- clean (110) facet of W, reaction Hf(NO3)4 → HfN4O12* (with its ring open) at a full inhibitor layer of acetic acid (bound by AcOH → C2H3O2* + ½ H2; 7.4 per nm²), 1.48 nm² periodic slab, gas held at 10 Pa: transition-state theory on rev-vdW-DF2//r²SCAN+rVV10 (remark: not checked against measurements; from a constrained structure, not a true saddle; its electronic state is in doubt; other bonds change too; the inhibitors move aside, over an unknown barrier; the top may be a constrained point on the way into the layer; with estimated vibrations) common logarithm of the rate coefficient for the reverse process (per second) at 250 °C -17.2, base-10 logarithm of the reactive sticking coefficient, 250 °C -16.2
- non-crystalline SiO2 with 4.1 surface OH groups per square nanometer, reaction O-H* + HfCl4 → O-HfCl3* + HCl at a full inhibitor layer of phenylphosphonic acid (bound by PhPO3H2 + OH* → PC6H6O3* + H2O; 3.4 per nm²), less one molecule per cell,, 1.45 nm² periodic slab, gas held at 10 Pa: transition-state theory on ωB97M-V//r²SCAN+rVV10 (remark: not checked against measurements; one patch of a glass that a learned potential made; the slab has a lower form; with estimated vibrations) base-10 logarithm of the per-site net rate in s⁻¹ at 150 °C, assuming no competing reactions -3.6, base-10 logarithm of the per-site net rate in s⁻¹ at 250 °C, assuming no competing reactions -0.4, base-10 logarithm of the per-site net rate in s⁻¹ at 350 °C, assuming no competing reactions 1.8
- non-crystalline HfO2 with 6.7 surface OH groups per square nanometer, Hf(NO3)4 adsorbed on a full inhibitor layer of butanethiol (bound by BuSH + OH* → C4H9S* + H2O; 3.3 per nm²), less one molecule per cell,, in-plane cell area 1.19 nm²: transition-state theory on optB88-vdW//r²SCAN+rVV10 (remark: not checked against measurements; one patch of a glass that a learned potential made; with estimated vibrations) activation energy for molecular desorption from the Arrhenius equation at 250 °C 1.72 eV, base-10 logarithm of the rate constant for desorption of the intact molecule in s⁻¹ at 150 °C -1.1, base-10 logarithm of the rate constant for desorption of the intact molecule in s⁻¹ at 250 °C 2.8, base-10 logarithm of the rate constant for desorption of the intact molecule in s⁻¹ at 350 °C 5.5
- bare Cu(111), bis(cyclopentadienyl)dimethylhafnium adsorbed on a full inhibitor layer of acetylacetone (enol) (bound by Hacac → C5H7O2* + ½ H2; 2.7 per nm²), less one molecule per cell,, 1.48 nm² cell: optB88-vdW//r²SCAN+rVV10 (remark: not checked against measurements) adsorption energy for molecular (undissociated) adsorption, negative if favourable -1.14 eV